Mn substituting for Cu at the metastable form of the Σ5 (310)[001] symmetric tilt grain boundary in θ-CuAl2, most stable site, one solute atom per 0.91 nm² | r2SCAN | r_min(Mn–Cu) measured from the solute: 2.39 angstrom | r_min(Mn–Al) measured from the solute: 2.51 angstrom | Hirshfeld magnetic moment on the Mn solute atom: 2.86 μ_B | Voronoi atomic volume of segregated Mn: 13.0 Å³